With PBEsol (partly with r2SCAN force constants) + T-matrix, we obtain for a vacancy on C's site in 3C-carborundum (defect charge of +2) (remark: not checked against measurements; the defect's scattering is probably a little low; a weak resonance can come from the cell's size; from a small supercell, whose images affect the defect strongly; a lower structure may have been missed; this charge state may not be the stable one) a frequency of resonant phonon scattering of 5.5 THz.